DFT results

[PBEsol] polar orthorhombic (Pca21) ZrO2 with N on 1.56% of the anion sites and Cl on 1.56% of the anion sites, 0 GPa, relaxed Zr32O62NCl supercell, single domain, 1-axis on the long axis, 3-axis on the polarization vector as defined from cubic fluorite (remark: not checked against measurements): piezoelectric constant d33 = -2.5 pm/V, piezoelectric constant d31 = -2.5 pm/V, piezoelectric constant d32 = -3.2 pm/V, piezoelectric constant d15 = -3.4 pm/V, piezoelectric constant d24 = 9.5 pm/V, piezoelectric constant d33,f of a clamped film (along c) = -4.33 pm/V
[r²SCAN+rVV10] polar orthorhombic (Pca21) Hf0.5Zr0.5O2 with Mg on 6.25% of the cation sites and Ta on 12.5% of the cation sites, zero external stress, one Hf13Zr13Ta4Mg2O64 SQS supercell, one domain, index 1 for the long axis and 3 for the polar axis, pointing along P relative to fluorite (remark: not checked against measurements): piezoelectric constant d33 = -2.3 pm/V, piezoelectric constant d31 = -4.3 pm/V, piezoelectric constant d32 = -2.1 pm/V, piezoelectric constant d15 = -3.2 pm/V, piezoelectric constant d24 = 7.5 pm/V, piezoelectric constant d33,f of a clamped film (along c) = -4.10 pm/V
[r²SCAN+rVV10] polar orthorhombic (Pca21) HfO2 with Si on 3.12% of the cation sites and Ce on 3.12% of the cation sites, zero external stress, one Hf30SiCeO64 SQS supercell, one domain, index 1 for the long axis and 3 for the polar axis, pointing along P relative to fluorite (remark: not checked against measurements; uncertain, as one strain is very soft): piezoelectric constant d33 = -2.3 pm/V, piezoelectric constant d31 = -4.2 pm/V, piezoelectric constant d32 = -1.6 pm/V, piezoelectric constant d15 = -4.2 pm/V, piezoelectric constant d24 = 8.2 pm/V
[r2SCAN] polar orthorhombic (Pca21) ZrO2 with Ge on 6.25% of the cation sites and Ti on 6.25% of the cation sites, zero external stress, one Zr28Ge2Ti2O64 SQS supercell, one domain, index 1 for the long axis and 3 for the polar axis, pointing along P relative to fluorite (remark: not checked against measurements; the polar phase is strongly distorted; uncertain, as one strain is very soft): piezoelectric constant d33 = -4.9 pm/V, piezoelectric constant d31 = -9.9 pm/V, piezoelectric constant d32 = 0.1 pm/V, piezoelectric constant d15 = -14.4 pm/V, piezoelectric constant d24 = 18.0 pm/V
[r²SCAN+rVV10] polar orthorhombic (Pca21) HfO2 with Ho on 18.8% of the cation sites and compensating vacancies on 4.69% of the O sites, stress-free, one quasi-random Hf26Ho6O61 cell, single domain, axis 1 the long one and 3 along the polarization as counted from fluorite (remark: not checked against measurements; the polar phase is strongly distorted): piezoelectric constant d33 = -1.1 pm/V, piezoelectric constant d31 = 2.5 pm/V, piezoelectric constant d32 = -0.5 pm/V, piezoelectric constant d15 = 5.0 pm/V, piezoelectric constant d24 = 8.8 pm/V, piezoelectric constant d33,f of a clamped film (along c) = -0.45 pm/V
[LDA] Cd-doped wurtzite ZnS with Cd on 4.17% of cation sites, cell and ions relaxed to zero stress, one Zn46Cd2S48 SQS cell, single ferroelectric domain (remark: not checked against measurements): piezoelectric constant d33 = 2.2 pm/V, piezoelectric constant d31 = -1.4 pm/V, piezoelectric constant d15 = -3.9 pm/V, piezoelectric constant d33,f of a clamped film (along c) = 1.29 pm/V
[r2SCAN] Al/Cl co-substituted polar orthorhombic ZrO2, Al at 6.25% of the cation sublattice and Cl at 3.12% of the anion sublattice, zero external stress, one Zr30Al2O62Cl2 SQS supercell, one domain, index 1 for the long axis and 3 for the polar axis, pointing along P relative to fluorite (remark: not checked against measurements; uncertain, as one strain is very soft): piezoelectric constant d33 = -2.5 pm/V, piezoelectric constant d31 = -10.0 pm/V, piezoelectric constant d32 = -3.1 pm/V, piezoelectric constant d15 = -10.2 pm/V, piezoelectric constant d24 = 6.1 pm/V